DFT results

crystal & space group & theory & density of states within about 0.2 eV of the Fermi level [states/eV per atom] & mean Fermi velocity [10⁵ m/s] \\
\hline
NaTl-type LiCd & Fd-3m & r2SCAN & 0.322 & 10.72 \\